Simulation summary

Compound & Space group & Functional & Electron effective mass [m_e] \\
\hline
YInGeSiO7 & P1 & DFT (PBE) & 0.40 \\
CO8Si3 & R3m, No. 160 & DFT-LDA & 0.70 \\